Q: What does HSE06+rVV10 on r2SCAN+rVV10 geometries give for single Cr atom on freestanding pristine hexagonal bilayer SiO₂ (initial adsorption site, periodic layer of 84 atoms per supercell)?
A: The highest occupied eigenvalue aligned to the electrostatic vacuum potential on the atom's side is -4.40 eV and the lowest unoccupied level relative to vacuum on the atom side is -2.45 eV.